{"compound": "HfZr2TiO8", "space_group": "I-42m", "method": "SevenNet-l3i5 (machine-learned potential)", "average volume per atom [Å3/atom]": 11.3}